Simulation summary

| Compound | Symmetry | Functional | Result | lab value |
|---|---|---|---|---|
| GaMo4S8 | F-43m | DFT-LDA | spin moment of Mo 0.13 μB | - |
| alpha-SrAl₂O₄ | - | DFT (PBEsol) | formation energy -3.08 eV/atom | formation enthalpy -2338.9 kJ/mol (α, 298 K) |